Q: What does PBEsol give for the (100) surface plane of Y2HfRh2 (P4/mbm) (6.9 Å film)?
A: The surface energy is 1.91 J/m².

Task: estimate the vdW-DF3-opt1 result for the (11-20) surface plane of PdNiSn2 (P-3m1) (8.0 Å film) (remark: doubtful: it includes the strain energy of another functional's geometry).
Answer: surface energy 1.33 J/m²